Calculated properties

[ωB97M-V//r2SCAN+rVV10 with a CCSD(T) cluster correction] SiO₂(101) surface (α-cristobalite) bearing 4.9 OH/nm² as single silanols, reaction O-SiH(NMe2)2* + H → O-Si(NMe2)2* + H2 (hydrogen abstraction by a radical; following O-H* + SiH(NMe2)3 → O-SiH(NMe2)2* + HNMe2; the grafted Si is bonded to one O of the surface), 1.63 nm² cell (remark: not checked against measurements): barrier height referenced to the adsorbed state = 0.11 eV, E_TS relative to separated reactants = 0.24 eV, reverse reaction barrier relative to the adsorbed product state = 0.66 eV, overall activation energy, largest rise from any state to a later one, with desorption included = 0.24 eV